compound; space group; case; method; remark; result
Ni2LaN4; I4_1/a; -; vdW-DF; doubtful: it includes the strain energy of another functional's geometry; formation energy per atom 0.10 eV atom⁻¹
ordered In0.8Al0.2P0.6Sb0.4; Imm2; at 8 GPa; DFT (r2SCAN); -; volume per atom 25.3 Å³ per atom
RbLiCoSe2; I-4m2; on the lattice of RbLiCdSe2; hybrid DFT (HSE06); -; net spin moment 0.60 μB/atom
Zn3Hg2MgTe6; P3m1; -; mTASK; -; hole conductivity effective mass (directional harmonic mean) 0.278 m0